We ran revPBE on the neutral point defect Sn_Co in quaternary Heusler MnCoNiSn (space group No. 216) (32 atoms per supercell, pure elements as reference) (remark: doubtful: it includes the strain energy of another functional's geometry) and found that its defect formation energy is 3.1 eV.